Calculations on Hf on Al's site next to Mg on Al's site in theta-Al2O3 (space group C2/m) (charge -1, spin 1/2, on the Al site with 6 O at a mean 1.93 Å and the Al site with 6 O at a mean 1.93 Å, about C1 symmetry, nucleus: Al with 6 O at 1.80 to 1.98 Å, 3.06 Å from the atom with the most spin) with HSE06 (remark: the isotropic part lacks core polarization) yield an isotropic hyperfine parameter a for ²⁷Al of 65.7 MHz and a ²⁷Al anisotropic hyperfine constant b (A∥ = a + 2b) of 1.69 MHz.
With HSE06, we obtain for a substitutional Mn impurity at the Al site in wurtzite aluminium nitride (charge +1, spin 3/2, about Cs symmetry, nucleus: Al with 4 N at 1.87 to 1.94 Å, 3.11 Å from the atom with the most spin, mean of 2 alike) (remark: the isotropic part lacks core polarization) an isotropic hyperfine parameter a for ²⁷Al of 6.43 MHz and a ²⁷Al anisotropic hyperfine constant b (A∥ = a + 2b) of 0.91 MHz.